Crystal	Case	Method	Remark	Result
clean Ru(0001) surface	tricarbonyl(trimethylenemethane)ruthenium adsorbed on a full inhibitor layer of 1-hexene (bound by BuCHCH2 → C6H11* + ½ H2; 4.4 per nm²), less one molecule per cell,, surface cell area 1.57 nm²	transition-state theory on r2SCAN+rVV10	not checked against measurements; it binds more strongly between the inhibitors; rates may be too high at low temperature; with estimated vibrations	Arrhenius activation energy of molecular desorption at 250 °C 0.87 eV; base-10 logarithm of the Arrhenius A factor for non-dissociative desorption in s⁻¹ at 250 °C 17.6; 150 °C rate constant for desorption as the intact molecule, as log10(k/s⁻¹) 7.1; 250 °C rate constant for desorption as the intact molecule, as log10(k/s⁻¹) 9.2; 350 °C rate constant for desorption as the intact molecule, as log10(k/s⁻¹) 10.5
a-HfO₂ (6.7 OH/nm²)	ZrCl4 adsorbed on a full inhibitor layer of aniline (bound by aniline + OH* → C6H6N* + H2O; 4.2 per nm²), less one molecule per cell,, surface cell area 1.19 nm²	transition-state theory on r2SCAN+rVV10	not checked against measurements; one patch of a glass that a learned potential made; with estimated vibrations	Arrhenius activation energy of molecular desorption at 250 °C 1.67 eV; base-10 logarithm of the Arrhenius A factor for non-dissociative desorption in s⁻¹ at 250 °C 18.1; 150 °C rate constant for desorption as the intact molecule, as log10(k/s⁻¹) -1.8; 250 °C rate constant for desorption as the intact molecule, as log10(k/s⁻¹) 2.0; 350 °C rate constant for desorption as the intact molecule, as log10(k/s⁻¹) 4.6
amorphous Si₃N₄, surface groups: 4.3 NH₂/nm² + 4.3 NH/nm²	tetrakis(dimethylamido)hafnium adsorbed on a full inhibitor layer of 1,2-ethanedithiol (bound by ethanedithiol + NH2* → C2H5S2* + NH3; 3.4 per nm²), surface cell area 1.16 nm²	transition-state theory on ωB97M-V//r2SCAN+rVV10	not checked against measurements; one patch of a glass that a learned potential made; the reference layer relaxed to a lower form; the slab has a lower form; with estimated vibrations	Arrhenius activation energy of molecular desorption at 250 °C 0.89 eV; 150 °C rate constant for desorption as the intact molecule, as log10(k/s⁻¹) 9.4; 250 °C rate constant for desorption as the intact molecule, as log10(k/s⁻¹) 11.4; 350 °C rate constant for desorption as the intact molecule, as log10(k/s⁻¹) 12.8
amorphous SiO₂ dried to 1.4 free OH per nm², with strained Si atoms exposed	bis(ethylcyclopentadienyl)ruthenium adsorbed on a full inhibitor layer of (dimethylamino)trimethylsilane (bound by SiMe3(NMe2) → SiC3H9* + C2H6N*; 0.7 per nm²), surface cell area 1.45 nm²	transition-state theory on rev-vdW-DF2//r2SCAN+rVV10	not checked against measurements; one patch of a glass that a learned potential made; the slab has a lower form; with estimated vibrations	Arrhenius activation energy of molecular desorption at 250 °C 0.85 eV; 150 °C rate constant for desorption as the intact molecule, as log10(k/s⁻¹) 8.1; 250 °C rate constant for desorption as the intact molecule, as log10(k/s⁻¹) 10.0; 350 °C rate constant for desorption as the intact molecule, as log10(k/s⁻¹) 11.3
clean W(110) surface	bis(acetylacetonato)dioxomolybdenum adsorbed on a full inhibitor layer of butanethiol (bound by BuSH → C4H9S* + ½ H2; 6.1 per nm²), surface cell area 1.48 nm²	transition-state theory on r2SCAN+rVV10	not checked against measurements; with estimated vibrations	Arrhenius activation energy of molecular desorption at 250 °C 0.58 eV; base-10 logarithm of the Arrhenius A factor for non-dissociative desorption in s⁻¹ at 250 °C 18.6; 150 °C rate constant for desorption as the intact molecule, as log10(k/s⁻¹) 11.6; 250 °C rate constant for desorption as the intact molecule, as log10(k/s⁻¹) 12.9
silicon (100)-(2×1) surface in which every dimer carries one NH₂ group and one hydrogen atom (NH₂ always on the same side of the row)	MoOCl4 adsorbed, surface cell area 1.18 nm²	transition-state theory on optB88-vdW//r2SCAN+rVV10	not checked against measurements; an electron probably moves on adsorption	Arrhenius activation energy of molecular desorption at 250 °C 1.40 eV; 150 °C rate constant for desorption as the intact molecule, as log10(k/s⁻¹) 0.5; 250 °C rate constant for desorption as the intact molecule, as log10(k/s⁻¹) 3.7; 350 °C rate constant for desorption as the intact molecule, as log10(k/s⁻¹) 5.9; 450 °C rate constant for desorption as the intact molecule, as log10(k/s⁻¹) 7.4
fluorine-terminated TiN(111) with fluorine on every site that the next nitrogen layer would occupy	MoOCl4 adsorbed, surface cell area 0.93 nm²	transition-state theory on optB88-vdW//r2SCAN+rVV10	not checked against measurements; includes a rearrangement of the surface	Arrhenius activation energy of molecular desorption at 250 °C 0.80 eV; 150 °C rate constant for desorption as the intact molecule, as log10(k/s⁻¹) 8.2; 250 °C rate constant for desorption as the intact molecule, as log10(k/s⁻¹) 10.1; 350 °C rate constant for desorption as the intact molecule, as log10(k/s⁻¹) 11.3; 450 °C rate constant for desorption as the intact molecule, as log10(k/s⁻¹) 12.2
a-MoO₃ with 4.1 OH/nm² (Mo native oxide model)	bis(ethylcyclopentadienyl)ruthenium adsorbed on a full inhibitor layer of bis(dimethylamino)dimethylsilane (bound by SiMe2(NMe2)2 + H* → SiC4H12N* + C2H7N; 2.0 per nm²), less one molecule per cell,, surface cell area 1.46 nm²	transition-state theory on HSE06-D3(BJ)//r2SCAN+rVV10	not checked against measurements; one patch of a glass that a learned potential made; the adsorbed precursor is ionized, so this holds only at about one per cell; with estimated vibrations	Arrhenius activation energy of molecular desorption at 250 °C 0.77 eV; 150 °C rate constant for desorption as the intact molecule, as log10(k/s⁻¹) 9.1; 250 °C rate constant for desorption as the intact molecule, as log10(k/s⁻¹) 10.9; 350 °C rate constant for desorption as the intact molecule, as log10(k/s⁻¹) 12.0